| Compound | Symmetry | Case | Functional | Result |
|---|---|---|---|---|
| CsRbPtC2 | P3m1 | (11-20) surface, 11.0 Å film | MS2 | calculated band gap Eg 0.90 eV |
| Ba1 Nb1 O6 Pb1 Ti1 | #139 | - | PBEsol+DMFT | maximum dynamically screened moment of a d shell in the paramagnetic state 0.168 μ_B; largest instantaneous d-shell magnetic moment 1.455 μ_B; quasiparticle mass enhancement factor m*/mb 1.226 |